Computed values

Y4Au3Zn [P4/mmm, No. 123], neutral zinc vacancy defect, supercell size: 32 atoms, reference: pure elements
functional: DFT-r2SCAN
formation energy: 1.32 eV

HfZrNb2S8 [C2/m, No. 12], neutral niobium-on-sulfur antisite (site 4 of 4), supercell size: 24 atoms, reference: pure elements
functional: vdW-DF
remark: doubtful: it includes the strain energy of another functional's geometry
formation energy: 3.40 eV

Ga4Al2P5As [P3m1], neutral Ga vacancy (site 1 of 4), 36-atom cell, from the pure elements
functional: SevenNet-0 (machine-learned potential)
formation energy: 3.04 eV

In5GaP6 [C222, No. 21], neutral indium vacancy defect (site 3 of 3), supercell size: 24 atoms, reference: pure elements
functional: SOGGA
remark: doubtful: it includes the strain energy of another functional's geometry
formation energy: 4.19 eV

Si5C3 [I-42m], neutral Si interstitial, 32-atom cell, C-rich
functional: r2SCAN+rVV10
formation energy: 5.45 eV

Cu2BiInSe4 [I-42m, No. 121], neutral selenium-on-bismuth antisite, supercell size: 32 atoms, reference: pure elements
functional: DFT-HSE06
remark: doubtful: it includes the strain energy of another functional's geometry
formation energy: 2.10 eV

CaPdSeO6 [P312, No. 149], neutral oxygen vacancy defect, supercell size: 27 atoms, reference: pure elements
functional: DFT-HSE06
formation energy: 2.02 eV

W2SSe3 [P3m1], neutral W interstitial, 48-atom cell, from the pure elements
functional: PET-OMat-S (machine-learned potential)
remark: doubtful: it includes the strain energy of another functional's geometry
formation energy: 5.36 eV